Calculated properties

Compound	Case	Functional	Remark	Mean bond length of H2O bound to 1 cation (at the surface) [Å]	Mean Bader charge of H2O bound to 1 cation (at the surface) [e]
free-standing (101) slab of monoclinic (P21/c) Hf0.5Zr0.5O2 with 8 cation layers	alternating Hf/Zr layers, coverage of 3 H2O per 41 Å² surface cell on each side	r²SCAN+rVV10	not checked against measurements	2.34	0.02